Calculated properties

AuPd2Sn in P4/mmm was studied in PET-OMat-S (machine-learned potential) (remark: without LO-TO splitting), where its top zone-centre optical mode equals 158 1/cm.
Ca2PtGaO6 in R-3 (at 12 GPa) was studied in r2SCAN, where its frequency of the lowest Γ-point optical mode (negative values denote imaginary frequencies) equals 75.92 1/cm.
ZrSe2 in R-3m, No. 166 (+1.5% biaxial strain in the (0001) plane) was studied in HSE06+D3, where its volume equals 27.3 Å³ per atom.
Within PBEsol, β-Al2TiO5 in Cmcm, No. 63 (remark: without LO-TO splitting) is found to have a top zone-centre optical mode of 871 1/cm.
Within PBEsol, Pd3NiZn2 in P4/mmm is found to have a volume of 13.3 Å³ per atom.
Within optB88-vdW, TiP2O6F2 in P-3m1, No. 164 (+1.5% biaxial strain in the (0001) plane) (remark: doubtful: it relaxed to a cell whose proportions differ from the given one's by over 8%) is found to have a strain energy per atom of 4.021 meV/atom and a ⟨σ∥⟩ (tension positive) of 3.569 GPa.
CaMg2P2O8 in R-3 was studied in SevenNet-0 (machine-learned potential), where its volume equals 11.2 Å³ per atom.
Within PBEsol, Ca2Mg3InZn4 in C222, No. 21 (remark: doubtful) is found to have a CaMg2Zn2–CaIn2Zn2 mixing energy (I4/mmm endmembers as reference) of -17.80 meV/atom.
Within MEAM (force field), CrCo4 in I4/m, No. 87 is found to have a bulk modulus B of 193 GPa.
Within HSE06, AlBP2 in P-4m2 is found to have a volume of 15.7 Å³ per atom.
Within LDA (VWN), TiSe in P6_3/mmc, No. 194 (+1% uniaxial strain along [0001]) is found to have a density of states within about 0.2 eV of the Fermi energy of 0.545 states/eV per atom and an average electron speed at the Fermi level of 2.477 10⁵ m/s.
ordered GeS0.8Se0.2 in R-3m, No. 166 was studied in PBEsol, where its computed electronic band gap equals 0.00 eV.
Within WC, KSrP in F-43m, No. 216 (remark: doubtful) is found to have a hole conductivity effective mass (directional harmonic mean) of 1.345 m_0.
Zn2ZrO4 in Fd-3m, No. 227 was studied in r2SCAN+rVV10, where its electron effective mass equals 0.37 m_0.
Within PET-OMAD-S (machine-learned potential), TaTiC2 in Pmmn, No. 59 is found to have a bulk modulus B of 265 GPa.
Zn2AlBiO6 in R3, No. 146 was studied in r2SCAN (remark: without LO-TO splitting), where its top zone-centre optical mode equals 656 1/cm.
Within WC, BaAuZn2 in R-3m, No. 166 is found to have a density of states within about 0.2 eV of the Fermi energy of 0.694 states/eV per atom and an average electron speed at the Fermi level of 5.082 10⁵ m/s.
Within PBEsol, Sc2O2S in P-3m1 (+1.5% biaxial strain in the (0001) plane) is found to have a strain energy per atom of 4.647 meV/atom and a ⟨σ∥⟩ (tension positive) of 3.840 GPa.
Within rVV10, BiSbSeTe2 in R-3m, No. 166 is found to have a computed electronic band gap of 0.00 eV.
ZrTe2 in R-3m, No. 166 (-1.2% uniaxial strain along [11-20]) was studied in HSE06+D3(BJ), where its frequency of the lowest Γ-point optical mode (negative values denote imaginary frequencies) equals 104.7 1/cm.
CuSn4 in Ccce (+2% uniaxial strain along [010], other dimensions held) was studied in PET-MAD-S 1.6 (machine-learned potential) (remark: doubtful), where its frequency of the lowest Γ-point optical mode (negative values denote imaginary frequencies) equals 29.98 1/cm.
CaPtGa6 in P4/mmm was studied in PBEsol, where its frequency of the lowest Γ-point optical mode (negative values denote imaginary frequencies) equals 52.71 1/cm, its phonon-limited in-plane resistivity ρab at room temperature equals 15.70 μΩ cm, its 300 K lattice-scattering resistivity along c equals 31.55 μΩ cm, its electron-phonon coupling parameter equals 0.536 and its electron MFP at room temperature equals 8.428 nm.
ordered Ac2NOBr0.5Cl0.5 in C222, No. 21 was studied in r2SCAN+D3(BJ)-ATM (remark: doubtful: it includes the strain energy of another functional's geometry), where its ΔHf equals -2.60 eV atom⁻¹.
ordered KI0.25Cl0.25Br0.5 in I-4, No. 82 (+2.25% biaxial strain in the (001) plane) was studied in GW (G0W0 from r2SCAN), where its computed electronic band gap equals 6.81 eV.
ordered Hg0.25Zn0.75S0.5Se0.5 in Amm2, No. 38 was studied in r2SCAN, where its density equals 5.674 g/cm3, its mean nearest-neighbour (NN) spacing equals 2.407 Å, its a equals 3.974 Å, its unit cell dimension b equals 8.036 Å, its c lattice constant equals 11.34 Å and its mean distance d_avg of the 4 nearest atoms from the Hg site equals 2.573 Å.
Within r2SCAN+D3(BJ), HfTeSe in C2/m, No. 12 (+0.75% biaxial strain in the (100) plane) is found to have a computed Eg (direct) of 0.425 eV.
LaRu2Ge2 in I4/mmm, No. 139 (on the lattice of LaCo2Ge2) was studied in PET-OMAD-S (machine-learned potential) (remark: without LO-TO splitting), where its top zone-centre optical mode equals 307 1/cm.
ordered GdAs0.2Sb0.8 in I4/mmm, No. 139 was studied in PBEsol, where its density of states within about 0.2 eV of the Fermi energy equals 0.144 states/eV per atom, its near-EF spin polarization equals 17.54 %, its maximum site-projected spin moment equals 6.793 Bohr magnetons, its Voigt–Reuss–Hill shear modulus equals 37.10 GPa, its VRH-averaged elastic modulus E equals 93.23 GPa and its elastic stiffness coefficient c11 equals 110.8 GPa.
Co2GaGe in Fm-3m, No. 225 was studied in MACE-MPA-0 (machine-learned potential), where its volume equals 11.9 Å³ per atom.
Within PBEsol, BaNiZnF6 in P312, No. 149 is found to have a net magnetic moment μ of 0.22 μ_B/atom.
Within PBEsol, Mg2HfGe3O10 in Cm, No. 8 is found to have a volume of 11.4 Å³ per atom.
Within PBEsol+SOC, BaPdH6 in R-3m is found to have a bulk modulus B of 33 GPa.